Calculated properties

Compound & Symmetry & System & Method & Remark & ω$_{max}$(Γ) [1/cm] \\
\hline
YSc$_2$InN$_4$ & #139 & +1.5% axial strain in the [100] direction & PET-MAD-S 1.6 (machine-learned potential) & without LO-TO splitting & 542 \\